- gas-phase CH₄ activation by RhH(PF₃)₃ through oxidative addition to yield RhH₂(CH₃)(PF₃)₃: ωB97X-D3(BJ) activation entropy ΔS‡ at 298 K and 1 bar for the singlet pathway from isolated reactants -133.0 J/(mol K), change in zero-point energy on going from the free reactants to the singlet transition state 0.1 kJ mol⁻¹
- outward migration of atomic hydrogen at the silicon-terminated (021) surface of ZrSi₂, axes c < a < b, the most weakly bound atom of an adsorbed layer of 9.8 H atoms/nm² (6 per cell), with the others left on the surface, from its most stable site up to 2.58 Å deep to that on the surface, no tunneling: rev-vdW-DF2 + harmonic transition-state theory (remark: not checked against measurements) lg(k/s⁻¹) at 200 °C 10.9, lg(k/s⁻¹) at 300 °C 11.3, lg(k/s⁻¹) at 400 °C 11.6
- Si dangling-bond defect of the Si_2O≡Si type near the interface of HfO₂ on Si(001), 0.4 Å into the Si from interface 1, the upper (001) face of Si against HfO2, total charge 0, reaction: Si-H → bare Si + H in a nearby bond: r²SCAN + transition-state theory with a kT/h prefactor (remark: one path at one site in one model; the same calculation in HSE06 missed its lab check) common logarithm of the forward rate coefficient in s⁻¹, with zero-point correction, at 125 °C -21.0, common logarithm of the forward rate coefficient in s⁻¹, with zero-point correction, at 400 °C -6.9
- hydroxylated α-Al₂O₃(0001) (15.3 bridging OH/nm²), band of the Si-O stretch of O bonded to two Al and Si (mixed with the bend of OH bonded to two Al; skeletal bend at Si bonded to three C and O; one mode per cell) at the reacting site before the step O-SiMe3* + Al2Me6 → O-Al2Me5* + SiMe4 (earlier: SiMe3(NMe2) binds at O-H and loses NMe2 as HNMe2), A_cell = 1.4 nm²: rev-vdW-DF2 average length of the bonds undergoing the stretching vibration 1.666 Å
- amorphous gallium-zinc oxide (1:1 Ga:Zn), O atom (bonded to 2 Ga and 2 Zn; 3.55 Å from the defect) at interstitial H (charge -1; as a hydroxyl; nearest metals Zn at 2.6 Å, Ga at 2.6 Å, Zn at 2.7 Å, Zn at 2.8 Å and Ga at 2.9 Å): HSE06 on r²SCAN geometries (remark: such values missed their lab check; a learned potential made the glass; metals trap two of the electrons; the sign means little, as η is near 1) oxygen-17 quadrupolar coupling C_Q -2.76 MHz
- cubic RhAl (rhodium aluminide) (space group Pm3̄m), rhenium-for-aluminum substitution (Re_Al): PBEsol on r²SCAN geometries (remark: not checked against measurements) Re impurity formation energy, referenced to bulk Re and bulk Al 4.38 eV
- gas-phase reaction Ti(NH₂)₂Cl₂ + NH₃ → Ti(NH₂)₃Cl + HCl: ωB97X-D3(BJ) Ti–Cl bond distance (reacting bond, first reactant) 2.21 Å, Mayer bond order of the reacting Ti-Cl bond in the first reactant 1.05, Hirshfeld charge of Ti in the first reactant 0.51 e, reacting H-N bond distance in reactant 2 1.01 Å, MBO(H–N) for the reacting bond in the second reactant 1.00
- MgO (space group Fm-3m), Ti on Mg's site next to a vacancy of Mg, charge +1, spin 1/2, about Cs symmetry, nucleus: O with 5 Mg at 2.01 to 2.05 Å, 3.05 Å from the atom with the most spin: HSE (remark: HSE06, which gave the structure, may spread the hole too far) ¹⁷O isotropic hyperfine coupling constant -3.80 MHz, ¹⁷O dipolar hyperfine coupling T (A∥ = a_iso + 2T) -6.61 MHz, oxygen-17 quadrupole coupling constant (QCC) 0.96 MHz, η_Q 0.83, spin-up minus spin-down electron count in the atom's Voronoi cell 0.038 electrons, l = 0 projected spin population in the atom's PAW sphere 0.001 electrons
- orthorhombic TiSi₂ (titanium disilicide) (space group Cmcm), (001) slab, C49 structure, axes a < c < b, 17.8 Å slab, relaxed in the 1×1 cell, cut between atomic planes 1.78 Å apart, with Ti and Si outermost on both sides, for the Si atom 1.80 Å below the outermost atom: r²SCAN outward displacement from the ideal bulk position 0.08 Å, lateral displacement relative to the bulk-terminated position 0.01 Å, partial charge from Bader analysis -0.50 e, minimum Si-Si distance 2.443 Å
- amorphous Si₂N₂O surface with 1.7 NH₂/nm², 3.4 OH/nm² and 3.4 NH/nm², etch step (*N)(*O)2Si(NH2) + HF(g) + NH3(g) → (*O)2SiF(NH2) + *NH + NH3(g) (HF breaking the Si-N back bond, with NH3 as the proton's relay), 1.18 nm² slab cell, reaction at the Si with starting bonds of 1.63 and 1.64 Å to O and 1.71 and 1.72 Å to N, of which the 1.72 Å one is cleaved: rev-vdW-DF2//r²SCAN+rVV10 (remark: not checked against measurements; a proton is already shared or passed in the adsorbed state; one patch of a glass that a learned potential made; one site of one small amorphous model; other bonds change too; the surface is metastable, as it has a lower form) total binding energy of the two coadsorbed reactants relative to the free molecules and surface (negative if bound) -1.67 eV
- baddeleyite-type hafnium dioxide, nitrogen-for-oxygen substitution adjacent to a titanium-for-hafnium substitution (N_O–Ti_Hf), charge -1, on the O site with 4 Hf at 2.14 to 2.25 Å, atom: Hf with 6 O at 2.04 to 2.25 Å and 1 N at 2.16 Å, 2.2 Å from the defect: HSE06 ΔSCF on r²SCAN geometries (remark: such values missed their lab check, which had only other elements; the frozen core may make Hf's shifts 10 to 20% too large) Hf 4f core-level shift (CLS) referenced to the ideal bulk crystal -0.61 eV
- a-Al₂O₃/a-InGaZnO₄ stack, O atom (bonded to 1 Zn at 1.94 Å, 1 Ga at 1.99 Å and 1 In at 2.10 Å; 2.8 Å from the defect's centre; 6.6 Å into the amorphous InGaZnO4 from the other interface) at an O vacancy with added 2 H (charge +4; 6.3 Å into the amorphous InGaZnO4 from the interface) in a stack: r²SCAN ΔSCF on HSE06 geometries (remark: atoms' shifts narrowly missed their lab check; one small model of the interface; includes a wider rearrangement of the stack; an unsure alignment; the passivant doesn't stay bonded at the defect) O 1s CLS vs. the same atom with the defect absent 1.12 eV
- gaseous LaCp2(SH), name: bis(cyclopentadienyl)(sulfanyl)lanthanum: binary-encounter-Bethe (BEB) theory on Hartree-Fock orbitals with an ωB97M-V threshold (remark: not checked against measurements) maximum total electron-impact ionization cross section 30.8 Å², E(σ_max) for electron-impact ionization 70 eV
- S diffusion along the coincidence interface of Cu(111) with bcc Ta(110), matched at 14:10 surface cells, rotated by 10.2°, Ta strained by 3.1% and -2.7%: RPBE (remark: the same calculation in r2SCAN missed its lab check; an idealized interface) ΔE_sub of S relative to the most stable S state there 0.52 eV, energy of the S_Cu–v_Cu pair above the most favourable S configuration there 0.64 eV, relative energy of the S interstitial or interstitialcy, referenced to the most stable S state there 0.00 eV
- amorphous indium-zinc oxide (5:1 In:Zn), O atom (bonded to 4 In; 3.91 Å from the defect) at interstitial H (charge -1; as a hydroxyl; nearest metals Zn at 2.5 Å, Zn at 2.6 Å, In at 2.7 Å, In at 2.7 Å and In at 2.8 Å): r²SCAN (remark: not checked against measurements; a learned potential made the glass; it may ionize in a larger cell; metals trap two of the electrons, and in HSE06 such forms are almost never as stable as charge +1; without the cell's charged background, about 0.2 eV higher per unit of positive charge; with the core hole its sign may differ) initial-state O 1s core-level binding energy shift relative to the O average in the defect-free film 0.17 eV, change in the atom's initial-state O 1s binding energy on introducing the defect 0.05 eV
- bixbyite indium sesquioxide, gallium-for-indium substitution adjacent to a nitrogen-for-oxygen substitution (Ga_In–N_O), energetically preferred configuration in each charge state: DD-r²SCAN (remark: not checked against measurements) lowest principal value of the force dipole tensor at defect charge q = +1, Fermi level at the top of the valence band (positive when it dilates the crystal) -13.7 eV, elastic dipole P_mid (intermediate eigenvalue, positive for outward expansion of the crystal), charge +1, E_F = VBM -4.8 eV, largest eigenvalue of the defect force-dipole tensor at charge +1, with the Fermi level at the valence band edge (positive when the defect expands the lattice) 3.0 eV